MACE-MPA-0 (machine-learned potential) gives Pb6S5Se (C2/m) (remark: without LO-TO splitting) a top zone-centre optical mode of 205 cm-1.
MACE-MPA-0 (machine-learned potential) gives monoclinic Sc3AlIn2N6 (C2/m, No. 12) (remark: without LO-TO splitting) a top zone-centre optical mode of 558 cm-1.
PET-MAD-S 1.6 (machine-learned potential) predicts that orthorhombic Ta2NbCN2 (Amm2, No. 38) (remark: without LO-TO splitting) has a top zone-centre optical mode of 737 cm-1.
EAM (force field) predicts that orthorhombic Ti2TaMo3 (Cmmm, No. 65) (remark: without LO-TO splitting) has a top zone-centre optical mode of 284 cm-1.
MACE-MPA-0 (machine-learned potential) predicts that NaLiY2Se4 (C2/m) (remark: without LO-TO splitting) has a top zone-centre optical mode of 243 cm-1.
rev-vdW-DF2 gives a 2D form of hexagonal boron nitride (P-6m2, No. 187) (4 layers) (remark: without LO-TO splitting) a top zone-centre optical mode of 1345 cm-1.
SevenNet-0 (machine-learned potential) gives orthorhombic SrCaPt2Cd (Imm2, No. 44) (remark: without LO-TO splitting) a top zone-centre optical mode of 161 cm-1.
SevenNet-0 (machine-learned potential) gives orthorhombic WCrSi4 (Cmmm, No. 65) (remark: without LO-TO splitting) a top zone-centre optical mode of 425 cm-1.
MACE-MPA-0+D3(BJ) (machine-learned potential) predicts that rhombohedral ScInO3 (R-3, No. 148) (remark: without LO-TO splitting) has a top zone-centre optical mode of 610 cm-1.
PBE gives rhombohedral Al5P4As (R3m, No. 160) (remark: without LO-TO splitting) a top zone-centre optical mode of 459 cm-1.
PET-MAD-S 1.6+D3(BJ) (machine-learned potential) predicts that monoclinic In4TeSeS2 (Cm, No. 8) (remark: without LO-TO splitting) has a top zone-centre optical mode of 295 cm-1.
PET-MAD-S 1.6 (machine-learned potential) predicts that orthorhombic VW2Ge2Si4 (Fmmm, No. 69) (remark: without LO-TO splitting) has a top zone-centre optical mode of 416 cm-1.